DFT results

## reaction Rh(C2H4)2(acac)(g) + 13/2 H2(g) → Rh(s) + 2 CO(g) + 7 CH4(g), acac: acetylacetonate
optB88-vdW//rev-vdW-DF2 results
remark: this method missed its lab check, putting depositions too far uphill
reaction energy (electronic): -4.58 eV
ΔG at 200 °C with each gas at 1 bar: -5.44 eV
ΔG at 300 °C with each gas at 1 bar: -5.75 eV
ΔG at 400 °C with each gas at 1 bar: -6.04 eV

## reaction Co(CH2CHCH2)(CO)3(g) + 2 SiCl4(g) + 3 H2(g) → CoSi2(s) + 3/2 C2H2(g) + 3 CO(g) + 8 HCl(g)
r2SCAN+rVV10//rev-vdW-DF2 results
remark: this method missed its lab check, putting depositions too far uphill
reaction energy (electronic): 11.17 eV
ΔG at 200 °C with each gas at 1 bar: 6.07 eV
ΔG at 300 °C with each gas at 1 bar: 5.10 eV
ΔG at 400 °C with each gas at 1 bar: 4.14 eV

## reaction Ti(N(CH3)2)3Cp(g) + 13 AlH(CH3)2(g) → Al3Ti(s) + Al(CH3)2Cp(g) + 9 Al(CH3)3(g) + 3 HCN(g) + 19/2 H2(g)
rev-vdW-DF2 results
remark: this method missed its lab check, putting depositions too far uphill
reaction energy (electronic): 0.51 eV
ΔG at 200 °C with each gas at 1 bar: -4.85 eV
ΔG at 300 °C with each gas at 1 bar: -5.81 eV
ΔG at 400 °C with each gas at 1 bar: -6.78 eV

## reaction Ni(CH2CHCH2)2(g) + 3 [Al(CH3)2Cl]2(g) + 5/2 H2(g) → NiAl(s) + 2 Al(CH2CHCH2)(CH3)2(g) + 3 Al(CH3)Cl2(g) + 5 CH4(g)
rev-vdW-DF2 results
remark: this method missed its lab check, putting depositions too far uphill
reaction energy (electronic): -1.04 eV
ΔG at 200 °C with each gas at 1 bar: -3.29 eV
ΔG at 300 °C with each gas at 1 bar: -3.81 eV
ΔG at 400 °C with each gas at 1 bar: -4.30 eV

## the reaction MoF5(g) + 13/4 SiH3N(CH3)2(g) → MoSi2(s) + 5/4 SiF4(g) + 13/4 HN(CH3)2(g) + 13/4 H2(g)
rev-vdW-DF2 results
remark: this method missed its lab check, putting depositions too far uphill
reaction energy (electronic): -6.75 eV
ΔG at 200 °C with each gas at 1 bar: -8.12 eV
ΔG at 300 °C with each gas at 1 bar: -8.43 eV
ΔG at 400 °C with each gas at 1 bar: -8.73 eV

## reaction Ni(EtCp)2(g) + 14 NH3(g) → Ni(s) + 14 HCN(g) + 23 H2(g)
r2SCAN+rVV10//rev-vdW-DF2 results
remark: this method missed its lab check, putting depositions too far uphill
reaction energy (electronic): 33.57 eV
ΔG at 200 °C with each gas at 1 bar: 14.29 eV
ΔG at 300 °C with each gas at 1 bar: 11.38 eV
ΔG at 400 °C with each gas at 1 bar: 8.41 eV

## reaction Ru(C6H6)(chd)(g) + AlH(CH3)2(g) → RuAl(s) + 2 C6H6(g) + 1/2 H2(g) + 2 CH4(g), chd: 1,3-cyclohexadiene
r2SCAN+rVV10//rev-vdW-DF2 results
remark: this method missed its lab check, putting depositions too far uphill
reaction energy (electronic): -4.24 eV
ΔG at 200 °C with each gas at 1 bar: -5.56 eV
ΔG at 300 °C with each gas at 1 bar: -5.82 eV
ΔG at 400 °C with each gas at 1 bar: -6.08 eV

## conversion of 5 gaseous MoOCl$_4$, 3 gaseous SiCl$_4$ and 21 gaseous H$_2$ into solid Mo$_5$Si$_3$, 32 gaseous HCl and 5 gaseous H$_2$O
r2SCAN+rVV10//rev-vdW-DF2 results
remark: this method missed its lab check, putting depositions too far uphill
reaction energy (electronic): 9.57 eV
ΔG at 200 °C with each gas at 1 bar: 3.98 eV
ΔG at 300 °C with each gas at 1 bar: 2.62 eV
ΔG at 400 °C with each gas at 1 bar: 1.30 eV

## WBr₅ + Zn(C₂H₅)₂ reaction WBr₅(g) + 5 Zn(C₂H₅)₂(g) → W(s) + 5 Zn(C₂H₅)Br(g) + 5 C₂H₄(g) + 5/2 H₂(g)
rev-vdW-DF2 results
remark: this method missed its lab check, putting depositions too far uphill
reaction energy (electronic): -0.43 eV
ΔG at 200 °C with each gas at 1 bar: -5.38 eV
ΔG at 300 °C with each gas at 1 bar: -6.26 eV
ΔG at 400 °C with each gas at 1 bar: -7.13 eV

## reaction 1/4 [CuCl]4(g) + 1/2 HCOOH(g) → Cu(s) + 1/2 CO2(g) + HCl(g)
rev-vdW-DF2 results
remark: this method missed its lab check, putting depositions too far uphill
reaction energy (electronic): -0.13 eV
ΔG at 200 °C with each gas at 1 bar: -0.59 eV
ΔG at 300 °C with each gas at 1 bar: -0.67 eV
ΔG at 400 °C with each gas at 1 bar: -0.75 eV

## reaction Ir(MeCp)(chd)(g) + 9/2 CH3OH(g) → Ir(s) + 6 C2H4(g) + 9/2 HCHO(g), chd: 1,3-cyclohexadiene
RPBE//rev-vdW-DF2 results
remark: this method missed its lab check, putting depositions too far uphill
reaction energy (electronic): 4.40 eV
ΔG at 200 °C with each gas at 1 bar: -0.31 eV
ΔG at 300 °C with each gas at 1 bar: -1.14 eV
ΔG at 400 °C with each gas at 1 bar: -1.96 eV

## reaction Sc(acac)3(g) + SiH4(g) → ScSi(s) + 9/2 C2H2(g) + 6 CO(g) + 8 H2(g), acac: acetylacetonate
optB88-vdW//rev-vdW-DF2 results
remark: this method missed its lab check, putting depositions too far uphill
reaction energy (electronic): 24.47 eV
ΔG at 200 °C with each gas at 1 bar: 10.95 eV
ΔG at 300 °C with each gas at 1 bar: 8.58 eV
ΔG at 400 °C with each gas at 1 bar: 6.20 eV

## reaction ZrCpCl3(g) + 7 SiH3Cl(g) → ZrSi2(s) + CpH(g) + 5 SiCl2(g) + 10 H2(g)
RPBE//rev-vdW-DF2 results
remark: this method missed its lab check, putting depositions too far uphill
reaction energy (electronic): 7.75 eV
ΔG at 200 °C with each gas at 1 bar: 2.56 eV
ΔG at 300 °C with each gas at 1 bar: 1.59 eV
ΔG at 400 °C with each gas at 1 bar: 0.62 eV

## the reaction 2 CoCp(CO)2(g) + 1/2 Si2Cl6(g) + 5/2 H2(g) → Co2Si(s) + 2 CpH(g) + 4 CO(g) + 3 HCl(g)
rev-vdW-DF2 results
remark: this method missed its lab check, putting depositions too far uphill
reaction energy (electronic): 4.34 eV
ΔG at 200 °C with each gas at 1 bar: 1.32 eV
ΔG at 300 °C with each gas at 1 bar: 0.72 eV
ΔG at 400 °C with each gas at 1 bar: 0.13 eV

## reaction Hf(N(CH3)2)3Cp(g) + SiHCl3(g) → HfSi(s) + 7/2 C2H4(g) + 3 HCN(g) + CH4(g) + 3 HCl(g)
rev-vdW-DF2 results
remark: this method missed its lab check, putting depositions too far uphill
reaction energy (electronic): 9.37 eV
ΔG at 200 °C with each gas at 1 bar: 2.53 eV
ΔG at 300 °C with each gas at 1 bar: 1.26 eV
ΔG at 400 °C with each gas at 1 bar: 0.00 eV

## net deposition reaction 10TiF$_4$(g) + 12SiHCl$_3$(g) = TiSi$_2$(s) + 9TiCl$_4$(g) + 10SiF$_4$(g) + 6H$_2$(g)
RPBE//rev-vdW-DF2 results
remark: this method missed its lab check, putting depositions too far uphill
reaction energy (electronic): -7.31 eV
ΔG at 200 °C with each gas at 1 bar: -7.57 eV
ΔG at 300 °C with each gas at 1 bar: -7.61 eV
ΔG at 400 °C with each gas at 1 bar: -7.68 eV

## reaction of 5 Ti(CH$_3$CH(CH$_3$)O)4 with 3 Si$_2$H$_6$, both gaseous, to give solid Ti$_5$Si$_3$ plus 20 CH$_3$C(CH$_3$)O, 13 H$_2$ and 3 SiH$_4$ in the gas phase
RPBE//rev-vdW-DF2 results
remark: this method missed its lab check, putting depositions too far uphill
reaction energy (electronic): 23.39 eV
ΔG at 200 °C with each gas at 1 bar: -0.33 eV
ΔG at 300 °C with each gas at 1 bar: -4.50 eV
ΔG at 400 °C with each gas at 1 bar: -8.67 eV

## reaction Mo((CH3)3CN)2(N(CH3)2)2(g) + 12 HCOOH(g) → Mo(s) + 2 CH3C(CH2)CH3(g) + 8 CO2(g) + 8 CO(g) + 13 H2(g) + 4 NH3(g)
rev-vdW-DF2 results
remark: this method missed its lab check, putting depositions too far uphill
reaction energy (electronic): 10.33 eV
ΔG at 200 °C with each gas at 1 bar: -6.67 eV
ΔG at 300 °C with each gas at 1 bar: -9.55 eV
ΔG at 400 °C with each gas at 1 bar: -12.45 eV

## the reaction Zr(N(CH3)2)3Cp(g) + 13/2 Al(CH3)3(g) → ZrAl3(s) + 7/2 Al(CH3)2Cp(g) + 3 CH3NCH2(g) + 14 H2(g)
RPBE//rev-vdW-DF2 results
remark: this method missed its lab check, putting depositions too far uphill
reaction energy (electronic): 10.28 eV
ΔG at 200 °C with each gas at 1 bar: 1.83 eV
ΔG at 300 °C with each gas at 1 bar: 0.55 eV
ΔG at 400 °C with each gas at 1 bar: -0.76 eV

## reaction Mo(CO)6(g) + N2H4(g) → MoN(s) + 6 CO(g) + 1/2 H2(g) + NH3(g)
optB88-vdW//rev-vdW-DF2 results
remark: this method missed its lab check, putting depositions too far uphill
reaction energy (electronic): 2.81 eV
ΔG at 200 °C with each gas at 1 bar: -1.34 eV
ΔG at 300 °C with each gas at 1 bar: -2.10 eV
ΔG at 400 °C with each gas at 1 bar: -2.85 eV

## the reaction Co(acac)2(g) + BH3(g) → Co(s) + BH2OC(CH3)(CHC(CH3)(O))(g) + 2 C2H4(g) + CO2(g), acac: acetylacetonate
r2SCAN+rVV10//rev-vdW-DF2 results
remark: this method missed its lab check, putting depositions too far uphill
reaction energy (electronic): -0.56 eV
ΔG at 200 °C with each gas at 1 bar: -2.11 eV
ΔG at 300 °C with each gas at 1 bar: -2.42 eV
ΔG at 400 °C with each gas at 1 bar: -2.72 eV

## reaction Ru(hfac)2(CO)2(g) + 17 H2(g) → Ru(s) + 6 CO(g) + 6 CH4(g) + 12 HF(g), hfac: hexafluoroacetylacetonate
r2SCAN+rVV10//rev-vdW-DF2 results
remark: this method missed its lab check, putting depositions too far uphill
reaction energy (electronic): -6.60 eV
ΔG at 200 °C with each gas at 1 bar: -11.06 eV
ΔG at 300 °C with each gas at 1 bar: -12.36 eV
ΔG at 400 °C with each gas at 1 bar: -13.61 eV

## reaction PtF6(g) + 3 Zn(C2H5)2(g) → Pt(s) + 3 Zn(g) + 6 C2H4(g) + 6 HF(g)
r2SCAN+rVV10//rev-vdW-DF2 results
remark: this method missed its lab check, putting depositions too far uphill
reaction energy (electronic): -0.72 eV
ΔG at 200 °C with each gas at 1 bar: -8.04 eV
ΔG at 300 °C with each gas at 1 bar: -9.47 eV
ΔG at 400 °C with each gas at 1 bar: -10.89 eV

## reaction Ni(tmeda)Cl2(g) + 5 SiH2Cl2(g) → NiSi(s) + tmeda(g) + 4 SiHCl3(g) + 3 H2(g), tmeda: tetramethylethylenediamine
RPBE//rev-vdW-DF2 results
remark: this method missed its lab check, putting depositions too far uphill
reaction energy (electronic): -2.06 eV
ΔG at 200 °C with each gas at 1 bar: -3.29 eV
ΔG at 300 °C with each gas at 1 bar: -3.50 eV
ΔG at 400 °C with each gas at 1 bar: -3.72 eV